Simulation summary

With DFT (PBE), we obtain for Cu2WTe4 (space group I-42m) a mass density of 6.45 g/cc, an energy above the convex hull of competing phases of 35 meV atom⁻¹ and a cohesive energy of the solid of 3.63 eV per atom.